DFT results

Compound & System & Theory & Remark & Result \\
\hline
Si0.5Ge0.5(100)-(2×1), with one H on each dimer atom, after adsorbing 4.9 HCl per nm² & reaction HCl(g) → HCl(surface, split or whole), cell area 1.23 nm² & RPBE//r2SCAN+rVV10 & r2SCAN+rVV10 missed its lab check on metals; a rebuilt layer, which a real surface needn't reach; one random arrangement of the alloy & mean differential reaction energy over the range from zero to this coverage -0.48 eV; mean ΔE_rxn from 3.3 nm⁻² up to this coverage -0.62 eV \\
amorphous In-Ga-Zn-O (In:Ga:Zn = 1:2:1) & O atom (bonded to 3 Ga at 1.85 to 1.93 Å), defect-free, melt-quenched sample 5 & HSE06 on r2SCAN geometries & such values missed their lab check; a learned potential made the glass & electric quadrupole coupling constant C_Q of the O-17 nucleus 4.64 MHz \\
hydroxylated monoclinic HfO2(001), with 7.6 bridging OH per nm² & N atom (bonded to 2 C and Hf; one of 2 alike) of intact adsorbed HfCp(NMe2)3, coverage 0.95 per nm² & r2SCAN+rVV10 & partly dissociated, with a bond stretched by over 18%; at best metastable, as a reacted form is lower & length of the shortest nitrogen–carbon bond 1.44 Å; largest bond length d(N–C) 1.46 Å; N-Hf bond distance 2.05 Å; height above the topmost non-hydrogen atom of the adsorbate-free surface 3.2 Å \\
a Ge vacancy near the interface of SiO2 on Si0.5Ge0.5(001) strained to Si & 2.0 Å into the Si0.5Ge0.5 from interface 2, at a site bonded to 1 Ge + 3 Si & r2SCAN meta-GGA & one site in one model; one charge is only metastable; the defect moves or rebonds away from this site; includes a wider rearrangement of the stack; its rebonding leaves an atom further out short of a bond; not converged with the cell's size; the same calculation in HSE06 missed its lab check & trap energy ET − EV for the 0/-3 transition, with respect to the Si0.5Ge0.5 valence band 0.58 eV \\
Ag diffusion along the fcc Rh Σ3[1-10](112) STGB & - & RPBE & the same calculation in r2SCAN missed its lab check & Q = E_f + Em along [1-10] (E_f = 0 if no defect must form) 2.23 eV; Q = E_f + Em along [11-1] (E_f = 0 if no defect must form) 2.43 eV; activation energy in the easiest direction minus the bulk value -0.97 eV; Ea,gb(min) − Ea,bulk + ΔE_seg -1.32 eV \\
NiCl2* → NiCl* + Cl* on Al-precovered Al/Ni-terminated NiAl(110) (12.8 Al/nm²) & A = 0.94 nm² & harmonic transition-state theory on r2SCAN+rVV10//rev-vdW-DF2 & the same calculation in rev-vdW-DF2 missed its lab check on clean surfaces' barriers; it may split as it lands & log10 of the forward rate constant in s⁻¹ at 200 °C 5.6; log10 of the forward rate constant in s⁻¹ at 300 °C 6.8; log10 of the forward rate constant in s⁻¹ at 400 °C 7.7 \\
luzonite-type AlGa3As4 & Ga-site Ag (AgGa), chemically ordered alloy & HSE06 hybrid DFT & - & zero-phonon line for electron capture in charge state -1 0.92 eV; relaxation energy for electron capture in charge state -1 0.11 eV; average phonon energy ⟨ħω⟩ for electron trapping at a defect of charge -1 26 meV; lower-bound Huang-Rhys factor for capture of an electron by the defect with charge -1 4.2; classical barrier for nonradiative electron capture in the -1 charge state 1.53 eV; peak emission energy Eem for electron capture at charge -1 (if radiative) 0.82 eV \\
bare (0001)-oriented β-Si3N4 surface & N atom (in C10H29N5Ta; bonded to 2 C and Ta; N-C 1.45 to 1.46 Å, N-Ta 1.99 Å) of reacted Ta(NMe2)5 (split into C8H23N4Ta (on N and Si), H (on N) and C2H6N (on Si)), adsorbate coverage of 0.67 per nm² & PBEsol ΔSCF on r2SCAN+rVV10 geometries & not checked against measurements; the surface is metastable, as it has a lower form; other products may be lower & N 1s binding energy shift with respect to N bonded to 2 C and Ta in gaseous pentakis(dimethylamido)tantalum, average of 5 such atoms 1.53 eV \\
Mn at the Σ13 (431)[-111] symmetric tilt grain boundary in bcc Mo & substituting for Mo, 0.99 solute atoms per nm² & r2SCAN meta-GGA & - & minimum Mn-Mo internuclear distance 2.44 Å; QTAIM (Bader) atomic charge of the Mn solute -0.07 e; extra boundary-normal displacement of the grains compared with the clean boundary (positive = expansion) -0.04 Å \\
wurtzite AlN with Li on 4.17% of the cation sites and P on 4.17% of the cation sites & stress-free, one quasi-random Al44Li2P2N48 cell, uniform polarization reversal through the layered hexagonal structure & r2SCAN+rVV10 & this method missed its lab check; real films switch at far lower fields & intrinsic switching field from the maximum slope of the energy path, forward 30.7 MV/cm; backward intrinsic coercive field (maximum-slope estimate from the switching path) 30.6 MV/cm \\
amorphous In-Ga-O with In:Ga = 1:5 & O atom (bonded to 1 In and 2 Ga; 3.99 Å from the defect) at interstitial H (charge -1; as H on metal; nearest metals Ga at 1.6 Å, Ga at 1.9 Å, Ga at 2.6 Å, Ga at 2.9 Å and Ga at 3.0 Å) & LAK on r2SCAN geometries & such values missed their lab check; a learned potential made the glass; usually not the lowest form at this charge & electric quadrupole coupling constant C_Q of the O-17 nucleus 4.10 MHz \\
OH⁻-induced splitting of ScCl2(H2O)-OSc(OH)2(H2O) (Sc2O3 model cluster) at its Sc–O bond under aqueous conditions & hydrolytic pathway, 1 M etchant, 3 added explicit waters & r2SCAN-D4/SMD//B3LYP-D4 & this method missed its lab check; the change with temperature is unreliable; the metal has fewer neighbors than in many solids, so may react far more easily than its film; the metal may hold too few waters; ωB97M-V's barriers on metals are below measured ones; forms with a further bridge, which can be much lower, were left out & log10 of the per-bond transition state theory rate in s⁻¹ at 80 °C in 1 M etchant 6.2 \\
C-type scandium oxide & Ca interstitial migration, path: the lowest for long-range travel, charge +2 & HSE06 hybrid DFT & not checked against measurements & lowest principal component of the activation elastic dipole tensor, transition state minus the orientation average of the ground state (positive if the crystal expands) -4.6 eV; ΔP2 (ΔP1 ≤ ΔP2 ≤ ΔP3), principal values of the saddle-point elastic dipole minus the orientation-averaged ground-state dipole, positive = expansive 6.7 eV; highest principal value of the activation elastic dipole tensor (saddle point minus orientation-averaged ground state, positive for expansion) 17.1 eV \\
GaN (gallium nitride) & complex of a Ga monovacancy and Ga-site In (VGa–InGa), N↑ − N↓ equivalent to 1 μB at q = -2 and 0 μB at q = -3 & r2SCAN meta-GGA & such values missed their lab check & emission FWHM at 0 K for hole capture in charge state -3 0.29 eV \\
monoclinic zirconia & Zr-site Co (CoZr), charge +1, spin 2, about C1 symmetry, nucleus: Co with 6 O at 1.73 to 2.19 Å, part of the defect and with the most spin & DD-PBE0 on HSE06 geometries & not checked against measurements; a lower, rearranged state exists; the ground state is unsure & ⁵⁹Co nuclear quadrupole coupling constant 145 MHz \\
AlEt3 adsorbed on fluorinated rutile SnO2(110), with 4.7 terminal F and 4.7 bridging F per nm² & coverage 0.78 per nm², reacted: its Al on 2 F, rearranged, and in the adsorbate 1 Al-C bond opened and 1 C-C bond formed & r2SCAN+rVV10 & electrons probably enter the slab's conduction band, so it's sensitive to the cell and method & shortest bond from adsorbate Al to surface F 1.71 Å \\